Calculations on AbbA AbbA-stacked parallel bilayer GaSe (compressed along the stacking direction at 4 GPa, stacking written bottom first, anions in caps) with HSE06-D3(BJ) on r2SCAN+rVV10 geometries (remark: not checked against measurements; sensitive to the layer spacing, which this method didn't relax) yield a relative energy (enthalpy) with respect to AbbA BccB stacking of 298.18 meV per unit cell.